Task: estimate the r2SCAN+rVV10 result for triclinic C<sub>13</sub>H<sub>15</sub>AlN<sub>2</sub> in P-1, triclinic.
Answer: density-of-states mass of conduction electrons 5.1 mₑ, effective density of states at the conduction band edge at 300 K 2.9e+20 cm^-3, energy of the next conduction band above the lowest one 0.30 eV, hole eff. mass 3.6 mₑ, hole DOS mass m<sub>dh</sub> 3.6 mₑ and effective density of states for holes at T = 300 K 1.7e+20 cm^-3

Q: What does r2SCAN+rVV10 give for BaAu2GeSe2S2 in C2?
A: The theoretical direct gap E<sub>g</sub>,dir with spin-orbit coupling included is 0.89 eV.

Q: What does r2SCAN+U give for monoclinic Fe<sub>2</sub>Ta<sub>2</sub>O<sub>7</sub> in C2/m, monoclinic?
A: The largest local spin moment inside an integration sphere is 3.46 Bohr magnetons.

Task: estimate the r²SCAN result for potarite (PdHg) in P4/mmm.
Answer: theoretical electronic band gap E<sub>g</sub> with SOC included 0.00 eV

Task: estimate the r2SCAN+rVV10 result for K3RhCl6 in P21/c.
Answer: density-of-states mass of conduction electrons 3.7 mₑ, effective density of states at the conduction band edge at 300 K 1.8e+20 cm^-3, energy of the next conduction band above the lowest one 0.00 eV, hole eff. mass 24 mₑ, hole DOS mass m<sub>dh</sub> 20 mₑ and effective density of states for holes at T = 300 K 2.2e+21 cm^-3

Task: estimate the r2SCAN+U result for LiAmVF6 in P-31c.
Answer: theoretical electronic band gap E<sub>g</sub> with SOC included 0.06 eV

Q: What does r2SCAN+U+rVV10 give for triclinic Na<sub>2</sub>MnAuBr<sub>6</sub> in P1, triclinic?
A: The enthalpy of formation is -1.03 eV per atom.

Q: What does r²SCAN give for orthorhombic Sr<sub>2</sub>YCu<sub>4</sub>O<sub>8</sub> in Cmmm, orthorhombic?
A: The principal EFG component V<sub>zz</sub> at the Sr site is 4.85 ×10²¹ V/m², the EFG asymmetry (Sr) is 0.60, the Sr NQCC (absolute value) is 35.8 MHz, the frequency of the uppermost Sr NQR line is 5.79 MHz, the principal EFG component V<sub>zz</sub> at the Y site is -3.14 ×10²¹ V/m² and the EFG asymmetry (Y) is 0.35.

Q: What does r²SCAN give for monoclinic MoNi<sub>2</sub>Pt<sub>2</sub> in C2/m, monoclinic?
A: The volume is 13.4 Å3/atom.

Q: What does r²SCAN give for tetragonal Ti<sub>2</sub>Co<sub>5</sub>AlB<sub>2</sub> in P4/mbm, tetragonal?
A: The mean atoms-in-molecules (AIM) charge on Ti is 1.51 e, the mean atoms-in-molecules (AIM) charge on Co is -0.77 e, the mean atoms-in-molecules (AIM) charge on Al is 1.89 e and the mean atoms-in-molecules (AIM) charge on B is -0.53 e.

Task: estimate the r²SCAN result for Y3CoIn3Sn2 in P-62m.
Answer: Co–In nearest-neighbor distance 2.79 Å, Y–Co nearest-neighbor distance 2.90 Å and In–Sn nearest-neighbor distance 2.97 Å

Q: What does r²SCAN give for Ca3GaAl3 in C2/m?
A: The interband ε<sub>2</sub> at 0.5 eV is 44, the interband ε<sub>2</sub> at 0.75 eV is 29, the interband ε<sub>2</sub> at 1 eV is 25, the interband ε<sub>2</sub> at 1.25 eV is 28, the interband ε<sub>2</sub> at 1.5 eV is 24 and the interband ε<sub>2</sub> at 2 eV is 18.